Calculated properties

orthorhombic La<sub>2</sub>InTe (Cmcm) by r2SCAN → ΔE<sub>f</sub> -1.3 eV/atom
tetragonal Ta<sub>8</sub>N (P4<sub>2</sub>/mnm) by optB86b-vdW (remark: doubtful: it includes the strain energy of another functional's geometry) → ΔE<sub>f</sub> -0.3 eV/atom
tetragonal PtPd<sub>2</sub>In (P4/mmm) by PET-OMat-S (machine-learned potential) → ΔE<sub>f</sub> -0.4 eV/atom
Hf4GaGeSi2 (P-6m2) by LDA → ΔE<sub>f</sub> -0.5 eV/atom
VIrSi (P-62m) by MACE-MPA-0 (machine-learned potential) → ΔE<sub>f</sub> -0.6 eV/atom
CoIrSi4 (P4/mmm) by PBEsol → ΔE<sub>f</sub> -0.6 eV/atom
1T-tantalum diselenide (P-3m1) by HSE06+D3(BJ) (remark: doubtful: it includes the strain energy of another functional's geometry) → ΔE<sub>f</sub> -0.9 eV/atom
orthorhombic Sr<sub>2</sub>ZnPBi (Cmc2<sub>1</sub>) by PET-MAD-S 1.6+D3(BJ) (machine-learned potential) → ΔE<sub>f</sub> -1.0 eV/atom